Computed values

hybrid DFT (HSE06) gives the Na_Mg-N_O associate in MgO in Fm-3m (charge -1, spin 1/2, about C4v symmetry, nucleus: Na with 5 O at 2.19 to 2.22 Å and 1 N at 2.21 Å, part of the defect, 2.21 Å from the atom with the most spin) (remark: the isotropic part lacks core polarization) an a_iso(²³Na) of 32.0 MHz and a ²³Na dipolar hyperfine coupling T (A∥ = a_iso + 2T) of 10.8 MHz.